Compound  Method  Interfacial work of separation [J m⁻²]  Shortest nearest-neighbour distance across the interface [Å]  Contact potential Vc [eV]
rhombohedral PtTe(0001)/NaTl-type LiGa(111) junction  r²SCAN+rVV10  0.744  2.60  1.55